β-silicon nitride, point defect H(i), q = +1 | r2SCAN | atoms-in-molecules (AIM) charge of one nitrogen atom 3.3 Å from the defect's center: -2.31 e
amorphous In-Ga-Zn oxide (In:Ga:Zn = 3:1:1), O atom (neighbours In at 2.10 Å (which has 5 O), In at 2.16 Å (4 O), In at 2.26 Å (6 O), In at 2.45 Å (6 O); 2.27 Å from the defect) at an O vacancy (charge +2; the missing O was bonded to 3 In; nearest metals In at 2.1 Å, In at 2.2 Å, In at 2.3 Å, In at 3.2 Å and In at 3.3 Å) | r2SCAN (remark: not checked against measurements; a learned potential made the glass; without the cell's charged background, about 0.2 eV higher per unit of positive charge; with the core hole its sign may differ) | O 1s BE shift (initial state only) vs. mean O BE of the defect-free film: 0.60 eV | initial-state O 1s core-level binding energy shift relative to the same atom in the defect-free structure: 1.09 eV
F atom transfer from adsorbed SiClF to the Si-terminated Mo5Si3(110) surface, leaving SiCl* | optB88-vdW//rev-vdW-DF2 (remark: not checked against measurements) | reaction energy E_rxn, non-interacting separate adsorbates: 0.42 eV
α-cristobalite SiO2(101) with 4.9 single silanols per nm², Cl atom (bonded to Zn; accepting an H bond from O; one of 2 alike) of intact adsorbed ZnCl2, coverage 0.61 per nm² | r2SCAN ΔSCF on r2SCAN+rVV10 geometries (remark: its lab check passed, but had no case like this) | Cl 2p3/2 binding energy (referenced to the vacuum level of the adsorbate-free surface, calibrated to one measured line): 204.33 eV
dissociative attachment process e + GeCl3I → Cl + GeCl2I⁻ in the gas phase | CCSD(T)//ωB97X-D3(BJ) (remark: not checked against measurements) | reaction threshold energy from thermochemistry at 0 K: -0.11 eV
bare buckled-dimer Si(100)-p(2×2) surface, band of the antisymmetric C-H stretch of CH2 bonded to C and N (the higher in wavenumber of 2 such; one mode per cell) at the reacting site after the step Hf(NEtMe)4 → Hf(NEtMe)3* + NEtMe*, lateral cell size 1.2 nm² | r2SCAN+rVV10 (remark: the product may have lower forms) | harmonic normal-mode frequency: 3018 cm^-1 | anharmonic wavenumber ν̃_anh (Morse approximation): 2880 cm^-1 | vibrational wavenumber in the harmonic approximation with hydrogen exchanged for deuterium: 2240 cm^-1
perovskite CaTiO3 with 1 Ga for Ti and 1 interstitial H in 8 formula units, lowest arrangement found, stress-free, space group P1 | r2SCAN+rVV10 (remark: not checked against measurements) | maximum oxygen offset with respect to its site in the ideal structure: 0.53 Å | average H–ligand bond length: 0.974 Å | smallest nearest-neighbor distance around H: 0.974 Å | effective coordination number of H: 1
amorphous Ta2O5 with 4.7×10¹⁴ OH/cm², reaction O-H* + HfCp(OMe)3 → O-Hf(C5H5)(OMe)2* + MeOH (HfCp(OMe)3 = (cyclopentadienyl)trimethoxohafnium), lateral cell area: 1.27 nm² | ωB97M-V//r2SCAN+rVV10 (remark: not checked against measurements; one patch of a glass that a learned potential made; the slab has a lower form) | ΔE_rxn (separated reactants → adsorbed products): -2.25 eV | ΔE, separated reactants → separated products: -1.07 eV | reaction energy for desorption of the gaseous product: 1.17 eV